First-principles data

With GGA-PBEsol, we obtain for an Au_Ni center in Zn₄NiRh₃ (P4/mmm) (sublattice concentration 1/4) a substitution energy of 0.04 eV.